First-principles data

Compound	Symmetry	Case	Theory	Result	experiment
TiMoN(100) slab	Imma	6.2 Å film	DFT (PBEsol)	electronic DOS in a window of about ±0.2 eV centered on the Fermi energy 0.783 states/eV per atom	-
hafnium titanate	P2$_{1}$/m	-	DFT (PBEsol)	lattice parameter a 6.190 Å; lattice constant b 3.858 Å; cell length c 9.281 Å; ρ 4.353 g/cm³; average nearest-neighbor distance ⟨d$_{NN}$⟩ 1.882 Å; conventional unit cell angle β 91.42 degrees	HfTiO4 (Pbcn): density = 7.21 g/cm³